Computed values

the first intermediate in the cleavage of the W–O bond of the WO3 cluster model WO2(OH)-OWO2OH by HF2⁻ in water (2 further explicit waters, etchant at 1 mol/L, a path on which the metal first binds the new group; at this point: with the bond whole and a new group other than water on the metal) was studied in B3LYP-D4/C-PCM, where its W–O(leaving group) distance equals 1.933 Å, its new W–F bond length equals 1.933 Å and its angle of the new bond relative to the bond to the leaving group equals 153 degrees.